Computed values

| crystal | symmetry | case | functional | remark | result | experiment |
|---|---|---|---|---|---|---|
| SrPd₂SnP | I4mm | -2.4% biaxial strain in the (001) plane | GGA-PBEsol | - | electronic density of states near the Fermi level (within about 0.2 eV) 0.502 states/eV per atom; strain energy 8.560 meV atom⁻¹; average in-plane stress (σxx + σyy)/2 (tensile > 0) -2.713 GPa | - |
| GdSnO | P4/nmm | - | PBEsol+SOC | - | electronic density of states near the Fermi level (within about 0.2 eV) 0.221 states/eV per atom; largest local magnetic moment (spin contribution) 6.721 μ_B; maximum on-site orbital magnetic moment (absolute value) 0.026 μ_B | - |
| LaLi₃Al₂ | P6/mmm | - | r2SCAN+rVV10 | - | electronic density of states near the Fermi level (within about 0.2 eV) 0.643 states/eV per atom | - |
| Tl₄Se₅Te | I4/m | - | MS1 | - | electronic density of states near the Fermi level (within about 0.2 eV) 0.512 states/eV per atom | - |
| Ni₂CuPb | Pmmn | - | mBEEF | doubtful: the average over energy may be far from the value at the Fermi level itself, and can even change the other way | electronic density of states near the Fermi level (within about 0.2 eV) 0.517 states/eV per atom | - |
| TaV₂ | Cmmm | +1.6% uniaxial strain along [100] | SOGGA | - | electronic density of states near the Fermi level (within about 0.2 eV) 1.622 states/eV per atom | - |
| Pt₃NiZn | Cmcm | no spin | r²SCAN | - | electronic density of states near the Fermi level (within about 0.2 eV) 1.087 states/eV per atom; ΔE relative to the ferromagnetic (FM) start 167.8 meV per Ni atom | - |
| W₄AuGeC₂ | P6̄m2 | on the lattice of Cr4AuGeC2 | GGA-PBEsol | - | electronic density of states near the Fermi level (within about 0.2 eV) 0.556 states/eV per atom | - |
| Hf₈V | I4/mmm | - | SG4 | - | electronic density of states near the Fermi level (within about 0.2 eV) 1.499 states/eV per atom | - |
| ZrAgZn | P6̄2m | +3.6% shear strain between [0001] and [1-100] | GGA-PBEsol | - | electronic density of states near the Fermi level (within about 0.2 eV) 0.803 states/eV per atom; strain energy 3.071 meV atom⁻¹; τ_shear 1.640 GPa | - |
| Mn₄Pt₅ | I4/mmm | - | GGA-PBEsol | - | electronic density of states near the Fermi level (within about 0.2 eV) 0.802 states/eV per atom; spin polarization around the Fermi energy 13.58 %; largest local magnetic moment (spin contribution) 3.594 μ_B | - |
| Hf₄NbN₄ | I4/m | at 5 GPa | GGA-PBEsol | - | electronic density of states near the Fermi level (within about 0.2 eV) 0.316 states/eV per atom | - |
| CTe₂ | P6₃/mmc | - | rVV10 | - | electronic density of states near the Fermi level (within about 0.2 eV) 0.578 states/eV per atom; E − E(Ibam) 379.8 meV atom⁻¹ | - |
| WC-type MoC | - | -2% uniaxial strain along [1-100] | SCAN | - | electronic density of states near the Fermi level (within about 0.2 eV) 0.196 states/eV per atom; mean magnitude of the group velocity on the Fermi surface 5.795 10⁵ m/s; strain energy 7.252 meV atom⁻¹; σ (uniaxial, tension positive) -12.04 GPa | - |
| Ba₃Au₄In₂ | C2/m | -0.8% uniaxial strain along [010] | r²SCAN | - | electronic density of states near the Fermi level (within about 0.2 eV) 0.608 states/eV per atom; strain energy 0.166 meV atom⁻¹; σ (uniaxial, tension positive) -0.205 GPa | - |
| V3InN | Pm-3m | - | r²SCAN | - | electronic density of states near the Fermi level (within about 0.2 eV) 1.393 states/eV per atom | - |
| Ta4AuC2As | P-6m2 | +0.8% biaxial strain in the (0001) plane | TM | - | electronic density of states near the Fermi level (within about 0.2 eV) 0.361 states/eV per atom; strain energy 1.372 meV atom⁻¹; average in-plane stress (σxx + σyy)/2 (tensile > 0) 2.482 GPa | - |
| Ta₂CoAl₄ | Cm | - | GGA-PBEsol | - | electronic density of states near the Fermi level (within about 0.2 eV) 0.533 states/eV per atom; spin polarization around the Fermi energy -4.34 %; largest local magnetic moment (spin contribution) 0.322 μ_B | - |
| Hf5Ag3 | P4/mmm | on the lattice of Hf5Pd3 | BEEF-vdW | - | electronic density of states near the Fermi level (within about 0.2 eV) 0.714 states/eV per atom | - |
| LaCoPb₆ | P4/mmm | - | BEEF-vdW | - | electronic density of states near the Fermi level (within about 0.2 eV) 0.854 states/eV per atom | - |
| FeTe | Fm3̄m | on the lattice of GaTe | WC | - | electronic density of states near the Fermi level (within about 0.2 eV) 2.933 states/eV per atom; mean magnitude of the group velocity on the Fermi surface 1.636 10⁵ m/s; spin polarization around the Fermi energy -80.99 %; largest local magnetic moment (spin contribution) 3.111 μ_B | unstrained FeTe (P4/nmm): ordered moment 2 μB (for Fe, approximate, slightly off-stoichiometric) |
| MoSi₃C₄ | Amm2 | at 6 GPa | GFN1-xTB (tight binding) | - | electronic density of states near the Fermi level (within about 0.2 eV) 0.360 states/eV per atom | - |
| TiZn₂Al₅ | C2/m | +1% biaxial strain in the (010) plane | HSEsol | - | electronic density of states near the Fermi level (within about 0.2 eV) 0.244 states/eV per atom; strain energy 1.756 meV atom⁻¹; average in-plane stress (σxx + σyy)/2 (tensile > 0) 1.811 GPa | - |
| GaAlNBi | Pmn2₁ | +3.6% biaxial strain in the (010) plane, other dimensions held | LDA | - | electronic density of states near the Fermi level (within about 0.2 eV) 0.304 states/eV per atom | - |
| NiAu₃In | I4mm | at 10 GPa | GGA-PBEsol | - | electronic density of states near the Fermi level (within about 0.2 eV) 0.476 states/eV per atom | - |
| Mn₄Ru₃Al | Immm | - | GGA-PBEsol | - | electronic density of states near the Fermi level (within about 0.2 eV) 1.322 states/eV per atom; spin polarization around the Fermi energy 26.15 %; largest local magnetic moment (spin contribution) 1.998 μ_B | - |
| Fe₅Pb | P3̄m1 | spins ferromagnetic | GGA-PBEsol | - | electronic density of states near the Fermi level (within about 0.2 eV) 0.670 states/eV per atom; spin polarization around the Fermi energy -22.62 %; largest local magnetic moment (spin contribution) 2.444 μ_B | - |
| NbMo2S4 | C2/m | - | SCAN | - | electronic density of states near the Fermi level (within about 0.2 eV) 0.347 states/eV per atom | - |
| AgCu | R3̄m | -0.75% uniaxial strain along [0001] | r²SCAN | - | electronic density of states near the Fermi level (within about 0.2 eV) 0.273 states/eV per atom; mean magnitude of the group velocity on the Fermi surface 12.82 10⁵ m/s; strain energy 0.428 meV atom⁻¹; σ (uniaxial, tension positive) -1.221 GPa | - |
| TiPtSi | P6₃mc | - | optPBE-vdW | - | electronic density of states near the Fermi level (within about 0.2 eV) 0.351 states/eV per atom; shear modulus (VRH average) 64.67 GPa; Hill Young's modulus EH 170.5 GPa; E − E(Pnma) 69.05 meV atom⁻¹; Poisson's ratio (Hill) 0.318; longitudinal wave velocity of the polycrystalline aggregate 5.036 km s⁻¹ | - |
| Zr₂IrRu₃ | R3̄m | +0.75% biaxial strain in the (0001) plane | GGA-PBEsol | doubtful: the average over energy may be far from the value at the Fermi level itself, and can even change the other way | electronic density of states near the Fermi level (within about 0.2 eV) 1.144 states/eV per atom | - |
| Pt₅CuP | P4/mmm | -0.75% biaxial strain in the (001) plane | r²SCAN | - | electronic density of states near the Fermi level (within about 0.2 eV) 0.692 states/eV per atom; strain energy 1.747 meV atom⁻¹; average in-plane stress (σxx + σyy)/2 (tensile > 0) -2.698 GPa | - |